amorphous InGaZnO4, In atom (bonded to 6 O; 2.97 Å from the defect) at interstitial H (charge -1; as H on metal; nearest metals Ga at 1.8 Å, In at 2.0 Å, Ga at 2.9 Å, In at 2.9 Å and In at 3.0 Å) by r2SCAN meta-GGA (remark: such values missed their lab check, which had only other elements; a learned potential made the glass; usually not the lowest form at this charge) => indium-115 quadrupolar coupling C_Q -135 MHz, electric-field-gradient (EFG) asymmetry η 0.79
hexagonal La2O3(0001) surface with a hydroxyl density of 10.0 OH/nm², A = 1.20 nm² per cell by r²SCAN+rVV10 (remark: the slab has a lower form; the surface has many forms, and lower ones may exist) => E_HOMO − E_vac of the slab -4.61 eV, conduction band minimum of the slab relative to vacuum -0.85 eV
the gas-phase reaction SiH(NMe2)3 + HF → SiHF(NMe2)2 + HNMe2 by PBE0-D3(BJ) (remark: not checked against measurements) => ΔH(298 K) of reaction -84.0 kJ/mol, ΔS of reaction at T = 298 K and p = 1 bar 38 J/(mol K)
wurtzite Al0.67Sc0.33N with Zn on 2.08% of the cation sites and Ti on 2.08% of the cation sites, stress-free, one quasi-random Al30Sc16TiZnN48 cell, single domain by DFT-LDA (remark: the same calculation in r2SCAN+rVV10 missed its lab check) => piezoelectric strain coefficient d33 38.7 pm/V, piezoelectric strain coefficient d31 -13.5 pm/V, piezoelectric strain coefficient d15 -2.5 pm/V, substrate-clamped piezoelectric response d33,f along c 17.15 pm/V
germanium-doped ZrO2 in the polar Pca2_1 phase, Ge on 6.25% of cation sites, film orientation (111), biaxial strain +1%, one Zr30Ge2O64 SQS, switching path: uniform, via Pbcm, oxygen through the cation planes by r2SCAN meta-GGA (remark: the same calculation in r2SCAN+rVV10 missed its lab check; real films switch at far lower fields) => theoretical intrinsic coercivity from the steepest slope of the polarization-reversal path, forward 16.8 MV/cm, intrinsic Ec from the steepest slope of the path (backward) 18.5 MV/cm
gas-phase reaction GeCl(NMe2)3 → GeCl(NMe2)2 + NMe2 by CCSD(T)//PBE0-D3(BJ) (remark: not checked against measurements) => bond strength as the dissociation enthalpy at T = 298 K 312.3 kJ/mol
amorphous SiC:H with a hydrogen content of 42 at.% (simulation cell Si40C44H60), reaction Si-CH3 + HF → Si-F + CH4 of one molecule with one Si-CH3 bond, at one 1.88 Å bond picked for a low transition state, with the attacked Si bonded to 2 C and 2 Si, and the leaving C to 3 H and 1 Si at angles of 108°, 109° and 114° to the bond by PBE0-D3(BJ) on r²SCAN+rVV10 geometries (remark: the same calculation in r2SCAN+rVV10 missed its lab check on reaction energies; the glass is a bond-switching model) => reaction energy (relative to the gas-phase molecule and pristine glass, by-product in the gas phase, negative if exothermic) -1.46 eV
an isolated pair of neutral Sr and Sn atoms, lowest electronic state found, classical scattering by the repulsive part of the potential, by centre-of-mass energy by scalar-relativistic ωB97M-V (remark: not checked against measurements) => elastic momentum-transfer cross section Qm at 100 eV 5.41 Å², elastic momentum-transfer cross section Qm at 300 eV 3.31 Å², elastic momentum-transfer cross section Qm at 1000 eV 1.83 Å², elastic momentum-transfer cross section Qm at 3000 eV 0.966 Å²
La,Ta-codoped polar orthorhombic ZrO2 (Pca2₁) with 3.12% La and 3.12% Ta on the cation sites, at zero stress, single quasirandom Zr30LaTaO64 supercell without domain walls, tensor axes: 1 long axis, 3 along P (P = 0 in fluorite) by DFT-LDA (remark: not checked against measurements) => piezoelectric coefficient e33 -1.93 C/m², piezoelectric coefficient e31 -1.38 C/m², piezoelectric coefficient e32 -1.70 C/m², piezoelectric coefficient e15 -0.18 C/m², piezoelectric coefficient e24 0.81 C/m²
gaseous Si(SiCl3)⁻, anion of: (trichlorosilyl)silicon by ωB97M-V//ωB97X-D3(BJ) => multiplicity of the electronic ground state 3
Al3Zr (I4/mmm), Al monovacancy (V_{Al}), Al3Zr-type structure by r2SCAN meta-GGA (remark: not checked against measurements) => activation volume of migration along the c axis 2.0 Å3, harmonic TST attempt frequency (Vineyard) for hops along c 6.8 THz, absolute value of the imaginary vibrational frequency at the transition state for the jump along the c axis 4.4 THz
the reaction MoOCl4(g) + Si2H6(g) → Mo(s) + 2 SiCl2(g) + 3 H2(g) + 1/2 O2(g) by CCSD(T) with measured sublimation enthalpies => ΔHr at 298 K 1.44 eV
CH* ⟶ C* + H* on Mo3Si(110) with Si termination by harmonic transition-state theory on r²SCAN+rVV10//rev-vdW-DF2 (remark: the same calculation in rev-vdW-DF2 missed its lab check on barriers) => log10 of the forward rate constant in s⁻¹ at 200 °C -0.8, log10 of the forward rate constant in s⁻¹ at 300 °C 1.7, log10 of the forward rate constant in s⁻¹ at 400 °C 3.4, log10 of the backward rate constant in site⁻¹ s⁻¹ at 300 °C and unit coverages 10.5
bare TiN(100), (benzene)(1,3-cyclohexadiene)ruthenium adsorbed on a full inhibitor layer of acetic acid (bound by AcOH → C2H3O2* + ½ H2; 5.6 per nm²), less one molecule per cell,, 1.78 nm² cell, gas at 10 Pa by transition-state theory on r²SCAN+rVV10 (remark: not checked against measurements; its electronic state is in doubt; with estimated vibrations) => base-10 logarithm of the equilibrium fractional coverage of the intact adsorbate at 250 °C, without reactions -4.0
HS2O3⁻(aq), singlet, protonated at S; ligand, in any protonation state: thiosulfate by ωB97M-V/SMD//B3LYP-D4 with 12 explicit outer waters (remark: a structure keeps a stray imaginary mode) => mean total intrinsic atomic orbital (IAO) charge of the outer-shell waters -0.23 e
Cu (Fm-3m), (100) cleavage through a layer of substitutional Sb on Cu sites, 3.92 Sb atoms/nm² (1 per 4 primitive surface cells), charge-neutral supercell, cleaved between atomic layers 1.79 Å apart by r²SCAN+rVV10 on r²SCAN geometries (remark: the same calculation in r2SCAN missed its lab check) => change in relaxed work of separation per Sb atom (bulk-to-surface segregation energy, negative if embrittling) -2.01 eV, relative change in relaxed work of separation with respect to the pure crystal -30.9 %
pair of neutral K and Ti atoms in vacuum, lowest state found, positive when the dipole vector (− to +) points toward Ti by scalar-relativistic r²SCAN => dipole moment at R = 1.1 Å 0.63 D, dipole moment at R = 1.2 Å 0.55 D, dipole moment at R = 1.3 Å 0.13 D, dipole moment at R = 1.4 Å -0.44 D, dipole moment at R = 1.5 Å -1.07 D, dipole moment at R = 1.6 Å -1.70 D
fluorite-type CoSi2, vacancy-assisted diffusion of substitutional Pt on Co sites, path: the lowest for long-range travel by r2SCAN meta-GGA (remark: not checked against measurements) => activation barrier for hopping 2.97 eV
gas-phase electron-impact dissociative ionization e + CF2BrI → CF2I⁺ + Br + 2e by PBE0-D3(BJ)//ωB97X-D3(BJ) => thermodynamic threshold energy at 0 K 10.76 eV
wurtzite-structure Al0.75Sc0.25N with 16.7% of its cation sites occupied by In, zero stress, single Al28Sc12In8N48 SQS, monodomain state by GGA-PBEsol (remark: the same calculation in r2SCAN+rVV10 missed its lab check) => piezoelectric strain coefficient d33 14.8 pm/V, piezoelectric strain coefficient d31 -5.9 pm/V, piezoelectric strain coefficient d15 -3.9 pm/V, substrate-clamped piezoelectric response d33,f along c 8.63 pm/V
non-crystalline In–Ga–Zn oxide with [In]:[Ga]:[Zn] = 3:1:2, O atom (bonded to 2 In and 1 Zn; 3.41 Å from the defect) at an O vacancy holding one H (charge +1; as H on metal; the missing O was bonded to 2 In, 1 Ga and 1 Zn; nearest metals Zn at 2.0 Å, In at 2.1 Å, Ga at 2.3 Å, In at 2.5 Å and Zn at 3.2 Å) by LAK on r²SCAN geometries (remark: such values missed their lab check; a learned potential made the glass) => C_Q(¹⁷O) 4.93 MHz
non-crystalline In–Ga–Zn oxide with [In]:[Ga]:[Zn] = 2:1:2, O atom (bonded to 1 In and 2 Zn at 1.90 to 2.06 Å), defect-free, melt-quenched sample 4 by r2SCAN meta-GGA (remark: such values missed their lab check; a learned potential made the glass) => C_Q(¹⁷O) 3.91 MHz, electric-field-gradient (EFG) asymmetry η 0.69
aqueous Si-N scission of Si(NH2)2(OH)-NHSiH3 (SiN cluster model) by 2 HF, 3 additional explicit water molecules, 1 M preassociated etchant, associative pathway by PBE0-D3(BJ)/SMD//B3LYP-D4 (remark: this method missed its lab check) => free energy of the pre-reaction complex with respect to the isolated reactants at 25 °C -18.8 kJ/mol, Gibbs free energy of the first transition state (Si-F bond formation) relative to the separated reactants at 25 °C 8.1 kJ/mol, relative free energy ΔG of the adduct IM1 at 25 °C (separated reactants taken as zero) -42.9 kJ/mol, ΔG(TS2, 3 H transfers) vs. separated reactants at 25 °C -38.1 kJ/mol, Gibbs energy ΔG of the 2nd intermediate (addition complex) relative to the infinitely separated reactants at 25 °C -69.0 kJ/mol, ΔG‡ for Si-F bond formation via TS3 measured from the separated reactants at 25 °C -39.5 kJ/mol
non-crystalline In–Ga–Zn oxide with [In]:[Ga]:[Zn] = 1:1:2, O atom (bonded to 2 In and 1 Ga; 2.84 Å from the defect) at an O vacancy holding one H (charge +1; as H on metal; the missing O was bonded to 3 In and 1 Zn; nearest metals Zn at 1.9 Å, In at 2.2 Å, In at 2.3 Å, In at 2.7 Å and Zn at 3.6 Å) by LAK on r²SCAN geometries (remark: such values missed their lab check; a learned potential made the glass; includes a lasting rearrangement of the glass) => C_Q(¹⁷O) 4.99 MHz